Crystal; Case; Theory; Remark; ¹⁷O NMR quadrupolar coupling parameter C_Q [MHz]
a-InGaZnO4 (low density, 5.24 g/cc); "O atom (bonded to 2 In and 2 Zn; 3.90 Å from the defect) at interstitial H (charge +1; as a hydroxyl; nearest metals Zn at 2.5 Å, Zn at 2.5 Å, In at 2.8 Å, In at 2.8 Å and Ga at 2.9 Å)"; LAK on r2SCAN geometries; "such values missed their lab check; a learned potential made the glass; includes a lasting rearrangement of the glass; the sign means little, as η is near 1"; 1.91